Calculated properties

initially bare (110) surface of rutile TiO2 after exchanging 2.6 oxygen atoms per square nanometer for 2 bromine atoms apiece, surface area of 1.15 nm² per cell
functional: r2SCAN+rVV10
remark: a rebuilt layer, which a real surface needn't reach; from a provisional projection; sensitive to the slab's thickness
⟨ICOHP⟩ of Br–Ti bonds, added Br bound to 2 Ti: -2.58 eV
mean bromine–titanium bond order (ICOBI) for added bromine bound to 2 Ti: 0.50